DFT results

formula & space group & system & functional & remark & result & lab value \\
\hline
intermetallic Pd$_{7}$Cd & Fm$\bar{3}$m, no. 225 & uniaxially strained by -2.4% along [110] & MACE-MPA-0 (machine-learned potential) & without LO-TO splitting & top zone-centre optical mode 211 1/cm & - \\
hexagonal ZnSe & - & - & r²SCAN+D4 & - & lowest zone-center optical phonon frequency (negative if imaginary) 53.79 1/cm; average high-frequency dielectric constant 6.288; n$_{∞}$ (orientational average) 2.508 & ZnSe (F-43m): refractive index 2.42 (at 7000 nm); ZnSe (zincblende, F-43m): electronic permittivity 6.1 \\